Crystal	Symmetry	Case	Method	Electron affinity [eV]
Ge₂STe(11-20) slab	R3m	4.0 Å thick film	DFT (PBE)	3.93
ZrTiO₄(100) slab	Pmma	3.9 Å thick film	r2SCAN+D3(BJ)	4.09
InScZnO4	R3m	(11-20) surface, 6.8 Å film	DFT (PBE)	3.27
GeSiO4	C2221	(110) surface, 14.9 Å film	rSCAN	3.77